Simulation summary

crystal  system  method  remark  result
an isolated pair of neutral Cr and Os atoms  lowest electronic state found, head-on collision, by centre-of-mass energy  scalar-relativistic MP2  not checked against measurements; lacks spin-orbit coupling, which matters here  minimum internuclear distance at a collision energy of 100 eV 1.039 Å
an isolated pair of neutral Sr and Pd atoms  lowest electronic state found, head-on collision, by centre-of-mass energy  scalar-relativistic PBE0  not checked against measurements  minimum internuclear distance at a collision energy of 1 eV 1.871 Å; minimum internuclear distance at a collision energy of 3 eV 1.775 Å; minimum internuclear distance at a collision energy of 10 eV 1.599 Å; minimum internuclear distance at a collision energy of 30 eV 1.389 Å; minimum internuclear distance at a collision energy of 100 eV 1.135 Å; minimum internuclear distance at a collision energy of 300 eV 0.910 Å
an isolated pair of neutral Fe and Cs atoms  lowest electronic state found, head-on collision, by centre-of-mass energy  scalar-relativistic MP2  not checked against measurements  minimum internuclear distance at a collision energy of 1 eV 2.143 Å; minimum internuclear distance at a collision energy of 100 eV 1.095 Å; minimum internuclear distance at a collision energy of 300 eV 0.865 Å; minimum internuclear distance at a collision energy of 1000 eV 0.624 Å; minimum internuclear distance at a collision energy of 3000 eV 0.4487 Å
an isolated pair of neutral Rb and Te atoms  lowest electronic state found, head-on collision, by centre-of-mass energy  scalar-relativistic r2SCAN  not checked against measurements  minimum internuclear distance at a collision energy of 1000 eV 0.695 Å; minimum internuclear distance at a collision energy of 3000 eV 0.4874 Å
pair of neutral Li and Te atoms in vacuum  lowest state identified, atoms colliding head-on, vs. initial relative kinetic energy  scalar-relativistic LDA  not checked against measurements  minimum internuclear distance at a collision energy of 1000 eV 0.3365 Å; minimum internuclear distance at a collision energy of 3000 eV 0.204 Å
pair of neutral Ir and Au atoms in vacuum  lowest state identified, atoms colliding head-on, vs. initial relative kinetic energy  scalar-relativistic Hartree-Fock  not checked against measurements  minimum internuclear distance at a collision energy of 300 eV 1.023 Å; minimum internuclear distance at a collision energy of 1000 eV 0.784 Å; minimum internuclear distance at a collision energy of 3000 eV 0.592 Å
pair of neutral Na and Hg atoms in vacuum  lowest state identified, atoms colliding head-on, vs. initial relative kinetic energy  scalar-relativistic MP2  not checked against measurements  minimum internuclear distance at a collision energy of 1 eV 2.277 Å; minimum internuclear distance at a collision energy of 3 eV 1.965 Å; minimum internuclear distance at a collision energy of 10 eV 1.619 Å; minimum internuclear distance at a collision energy of 30 eV 1.327 Å; minimum internuclear distance at a collision energy of 100 eV 1.035 Å; minimum internuclear distance at a collision energy of 300 eV 0.781 Å
pair of neutral Li and Bi atoms in vacuum  lowest state identified, atoms colliding head-on, vs. initial relative kinetic energy  scalar-relativistic Hartree-Fock  not checked against measurements; lacks spin-orbit coupling, which matters here  minimum internuclear distance at a collision energy of 1 eV 2.062 Å; minimum internuclear distance at a collision energy of 3 eV 1.809 Å; minimum internuclear distance at a collision energy of 10 eV 1.446 Å; minimum internuclear distance at a collision energy of 30 eV 1.109 Å; minimum internuclear distance at a collision energy of 100 eV 0.813 Å